* ZnCl2 in R-3m, No. 166, pressure: 1 GPa: PBE+D3(BJ) ΔV/V0 -3.814 %
* ordered Cs0.5Rb0.5SnCl3 in P4/mmm, No. 123, pressure: 4 GPa: GGA-PBEsol ΔV/V0 -11.26 %
* Sc2Ge2Te5 in P-3m1, No. 164, pressure: 6 GPa: rev-vdW-DF2 ΔV/V0 -10.92 %
* D023 Al3Zr, pressure: 5 GPa: r²SCAN ΔV/V0 -4.081 %
* SrTiN2 in P4/nmm, at 15 GPa: GGA-PBEsol ΔV/V0 -9.030 %
* VMoS2Se2 in P-6m2, at 4.5 GPa: PBE+D3(BJ) ΔV/V0 -6.932 %
* BaZrAu4Al4 in P4mm, at 6 GPa: GGA-PBE ΔV/V0 -5.913 %
* YNaGe2O6 in P4/mmm, No. 123, pressure: 8 GPa: GGA-PBEsol ΔV/V0 -3.611 %
* TaYO4 in P-4m2, No. 115, pressure: 6 GPa: GGA-PBE ΔV/V0 -3.323 %
* theta-Ni2Si, pressure: 5 GPa: GGA-PBEsol ΔV/V0 -1.996 %
* MoSiC2 in P3m1, No. 156, pressure: 4 GPa: GGA-PBEsol ΔV/V0 -1.686 %
* PbTlClI2 in P4/mmm, No. 123, pressure: 3 GPa: GGA-PBEsol ΔV/V0 -10.55 %
* MgGe2PbO5 in P3m1, at 2 GPa: rVV10 ΔV/V0 -4.917 %
* SnSc2CdO6 in P-6m2, No. 187, pressure: 9 GPa: r²SCAN ΔV/V0 -5.771 %
* HfCaO2S in P4/mmm, No. 123, pressure: 3 GPa: GGA-PBE ΔV/V0 -2.477 %
* WMoSe4 in P-3m1, at 6 GPa: rev-vdW-DF2 ΔV/V0 -8.878 %
* Ba3ZrSn2O9 in P4/mmm, at 2 GPa: GGA-PBEsol ΔV/V0 -1.244 %
* TaNb2N3 in P-3m1, at 7.5 GPa: r²SCAN ΔV/V0 -2.156 %
* WS3 in P6/mmm, No. 191, pressure: 3 GPa: GGA-PBEsol ΔV/V0 -3.617 %
* ordered Ta0.5Nb0.5C in P-6, No. 174, pressure: 4 GPa: GGA-PBE ΔV/V0 -1.552 %
* ordered In0.5Ga0.5N in P63mc, No. 186, pressure: 4 GPa: GGA-PBEsol ΔV/V0 -2.502 %
* ordered Sc0.5Al0.5N in P3m1, No. 156, pressure: 8 GPa: GGA-PBE ΔV/V0 -4.634 %
* BeCe2As2Te in P-6m2, at 4.5 GPa: GGA-PBEsol ΔV/V0 -8.549 %
* tetragonal LaC2 in I4/mmm, No. 139, pressure: 6 GPa: GGA-PBE ΔV/V0 -5.751 %